crystal	space group	method	result	experiment
AlN6Ta3	R-3	r2SCAN+rVV10	ρ 9.93 g/cm³; E_compound − E_competing phases 37 meV atom⁻¹; cohesive energy per atom 7.10 eV per atom	-
Cu3O12WY4	P2_12_12	r2SCAN+U	ρ 5.94 g/cm³; E_compound − E_competing phases 48 meV atom⁻¹	-
PtCd	P213	r2SCAN+rVV10	ρ 14.69 g/cm³; E_compound − E_competing phases 155 meV atom⁻¹; cohesive energy per atom 3.98 eV per atom; density of states at the Fermi level 0.41 per eV per atom	-
Ba2IrMgO6	Fm-3m	r²SCAN	ρ 7.40 g/cm³; E_compound − E_competing phases -64 meV atom⁻¹; cohesive energy per atom 5.29 eV per atom	-
BaNiInO4	Pmmn	r2SCAN+U	ρ 5.96 g/cm³; E_compound − E_competing phases 121 meV atom⁻¹	-
FeGeHO4	Cc	r²SCAN	ρ 5.25 g/cm³; E_compound − E_competing phases 59 meV atom⁻¹; cohesive energy per atom 4.72 eV per atom	-
Te4TiZn2	P3	r2SCAN+rVV10	ρ 5.69 g/cm³; E_compound − E_competing phases 70 meV atom⁻¹; cohesive energy per atom 3.20 eV per atom; density of states at the Fermi level 0.21 per eV per atom	-
Bi3GaSe6	P-3m1	r2SCAN+rVV10	ρ 6.77 g/cm³; E_compound − E_competing phases 93 meV atom⁻¹; cohesive energy per atom 3.10 eV per atom	-
RbPbBi	Pnma	r²SCAN	ρ 6.32 g/cm³; E_compound − E_competing phases 38 meV atom⁻¹; cohesive energy per atom 2.30 eV per atom	-
Bi2HfNiO6	P2_1/c	r2SCAN+U+rVV10	ρ 8.81 g/cm³; E_compound − E_competing phases 79 meV atom⁻¹	-
CrF2MnO	Ibca	r2SCAN+U	ρ 4.27 g/cm³; E_compound − E_competing phases 139 meV atom⁻¹	-
HgNb2O6	Pbcn	r²SCAN	ρ 6.95 g/cm³; E_compound − E_competing phases 5 meV atom⁻¹; cohesive energy per atom 5.72 eV per atom	-
C2Mn6N	I4_1/amd	r2SCAN+rVV10	ρ 6.33 g/cm³; E_compound − E_competing phases 79 meV atom⁻¹; cohesive energy per atom 4.73 eV per atom; density of states at the Fermi level 0.32 per eV per atom	-
calcite-type ferric borate	-	r2SCAN+U	ρ 4.23 g/cm³	density = 4.28 g/cm³ (trigonal, 298 K, X-ray density)
BaY2SnSe6	Pnma	r²SCAN	ρ 5.13 g/cm³; E_compound − E_competing phases 70 meV atom⁻¹; cohesive energy per atom 4.55 eV per atom	-
Ag4PaSb3O12	R3m	r²SCAN	ρ 6.95 g/cm³; cohesive energy per atom 4.47 eV per atom	-
Au4ZnGa7	P-43m	r²SCAN	ρ 9.84 g/cm³; E_compound − E_competing phases -3 meV atom⁻¹; cohesive energy per atom 3.13 eV per atom; density of states at the Fermi level 0.29 per eV per atom	-
promethium tribromide (PmBr3)	R-3	r2SCAN+rVV10	ρ 4.36 g/cm³	PmBr3 (Cmcm): density = 5.4 g/cm³ (298 K)
N2O5Zr	P2_1/m	r2SCAN+rVV10	ρ 2.93 g/cm³; E_compound − E_competing phases 288 meV atom⁻¹; cohesive energy per atom 5.00 eV per atom	-
As2Au5Ti2	Cmcm	r2SCAN+rVV10	ρ 13.07 g/cm³; E_compound − E_competing phases 46 meV atom⁻¹; cohesive energy per atom 4.33 eV per atom; density of states at the Fermi level 0.50 per eV per atom	-
Ba2NiO6Se	R-3m	r2SCAN+U	ρ 6.43 g/cm³; E_compound − E_competing phases 37 meV atom⁻¹	-
Co3Ni2Cu8	R-3m	r²SCAN	ρ 9.21 g/cm³; E_compound − E_competing phases 43 meV atom⁻¹; cohesive energy per atom 4.17 eV per atom; density of states at the Fermi level 0.66 per eV per atom	-
BaNaO6TaV	P4/nmm	r²SCAN	ρ 6.64 g/cm³; E_compound − E_competing phases 78 meV atom⁻¹; cohesive energy per atom 6.18 eV per atom	-
CsHgNdTe3	Cmcm	r2SCAN+rVV10	ρ 6.28 g/cm³; E_compound − E_competing phases -32 meV atom⁻¹	-